Computed values

Formula; Symmetry; System; Method; Remark; Result
amorphous SiO2 with a surface fluorine density of 4.1 nm⁻²; -; "C atom (bonded to 3 H and N; C-N 1.49 Å) of intact adsorbed Hf(NEtMe)4, adsorbed at a surface density of 0.69 × 10¹⁴ per cm²"; PBEsol ΔSCF on r2SCAN+rVV10 geometries; "not checked against measurements; one small patch, and a learned potential made the glass; the surface is metastable, as it has a lower form"; core-level C 1s binding-energy shift relative to C bonded to 3 H and N in gaseous Hf(NEtMe)4, a mean over 4 such atoms 0.68 eV
clean Ge(100)-p(2×2) surface with asymmetric dimers; -; "C atom (bonded to 3 H and N; one of 8 alike) of intact adsorbed Ti(NMe2)4, adsorbed at a surface density of 0.78 × 10¹⁴ per cm²"; PBEsol ΔSCF on r2SCAN+rVV10 geometries; not checked against measurements; C 1s core-level shift referenced to C with 3 H neighbours and one N neighbour in Ti(NMe2)4 vapour, averaged over 8 such atoms -0.19 eV
hydroxylated rutile SnO2(110) (OH_t 4.7 nm⁻², OH_br 4.7 nm⁻²); -; "C atom (in C2F3O2; bonded to 2 O and C) of the adsorbed product of the step OH* + CF3COOH → O2CCF3* + H2O, adsorbed at a surface density of 0.78 × 10¹⁴ per cm²"; r2SCAN ΔSCF on r2SCAN+rVV10 geometries; "not checked against measurements; the product may have lower forms; less sure, as electrons probably drifted into a level that the hole pulls down"; "C 1s core-electron binding energy shift (ΔCEBE) relative to C bound to 2 O and C in an isolated CF3COOH molecule -2.11 eV; C 1s BE shift due to final-state effects (ref. C bound to 2 O and C in CF3COOH vapour) -1.73 eV"
bare (110)-oriented molybdenum surface; -; "C atom (bonded to 3 H and N; one of 6 alike) of intact adsorbed HfCp(NMe2)3, adsorbed at a surface density of 0.89 × 10¹⁴ per cm²"; PBEsol ΔSCF on r2SCAN+rVV10 geometries; "not checked against measurements; partly dissociated, with a bond stretched by over 18%; the hole is probably overscreened in this small cell; a charge-transfer final state, so the main line may lie higher"; work-function-corrected C 1s BE shift (adsorbate-free surface Φ added) relative to C coordinated to 3 H and one N in tris(dimethylamino)cyclopentadienylhafnium vapor 0.05 eV
hydroxyl-covered anatase TiO2(001) with a terminal OH density of 4.7 × 10¹⁴ cm⁻²; -; "C atom (in C6H18N3O3Ti; bonded to 2 H, N and O) of the adsorbed product of the step O-Ti(NMe2)3* + O3 → O-Ti(NMe2)2(NMeCH2-OOOH)* (earlier: Ti(NMe2)4 binds at O-H and loses NMe2 as HNMe2), adsorbed at a surface density of 0.78 × 10¹⁴ per cm²"; HSE06 ΔSCF on r2SCAN+rVV10 geometries; "not checked against measurements; the real surface's full reconstruction is left out; the product may have lower forms"; C 1s core-level shift referenced to C with 3 H neighbours and one N neighbour in Ti(NMe2)4 vapour, averaged over 8 such atoms 1.41 eV
amorphous InGaZnO4 surface at a coverage of 6.9 OH per nm²; -; "C atom (in C8H19N2Ta; bonded to 3 H and C; one of 5 alike) of the adsorbed product of the step O-H* + O-Ta(NtBu)(NEt2)2* → (O)2Ta(NtBu)(NEt2)* + HNEt2 (earlier: Ta(NtBu)(NEt2)3 binds at O-H and loses NEt2 as HNEt2), adsorbed at a surface density of 0.86 × 10¹⁴ per cm²"; r2SCAN ΔSCF on r2SCAN+rVV10 geometries; "not checked against measurements; one small patch, and a learned potential made the glass; the surface is metastable, as it has a lower form; the product may have lower forms"; "core-level C 1s binding-energy shift (relative to C bonded to 3 H and C in gaseous Ta(NtBu)(NEt2)3, C-C 1.53 Å) -0.81 eV; initial-state part of the C 1s shift (relative to C bonded to 3 H and C in gaseous Ta(NtBu)(NEt2)3, C-C 1.53 Å) -0.09 eV; final-state (screening) part of the C 1s shift (relative to C bonded to 3 H and C in gaseous Ta(NtBu)(NEt2)3, C-C 1.53 Å) -0.72 eV"
4H-silicon carbide; P63mc; Si–As complex (Si_C–As_Si), 4H polytype, charge -1, on the C site with 4 Si at 1.88 to 1.90 Å and the Si site with 4 C at 1.88 to 1.89 Å, atom: C with 3 Si at 1.83 to 1.87 Å and 1 As at 2.06 Å, 2.1 Å from the defect; r2SCAN ΔSCF; such values missed their lab check; "carbon 1s core-electron binding energy minus its value at the same site in the defect-free lattice -1.14 eV; C 1s XPS chemical shift vs. the mean of all carbon sites in the defect-free crystal -1.11 eV; initial-state contribution to the C 1s core-level shift relative to the same site in the perfect crystal -0.62 eV; screening contribution to the C 1s binding-energy shift with respect to the corresponding site in the pristine crystal -0.52 eV"
(0001)-oriented hexagonal La2O3 with a hydroxylated surface carrying 10.0 OH sites per nm²; -; "C atom (in CHO2; bonded to H and 2 O) of the adsorbed product of the step OH* + HCOOH → O2CH* + H2O, adsorbed at a surface density of 0.83 × 10¹⁴ per cm²"; PBEsol ΔSCF on r2SCAN+rVV10 geometries; "not checked against measurements; one of several forms of this termination; the surface is metastable, as it has a lower form; the product may have lower forms; a little less sure, as it converged slowly"; ΔEb(C 1s) relative to the C site with bonds to H and 2 O in an isolated HCOOH molecule -3.13 eV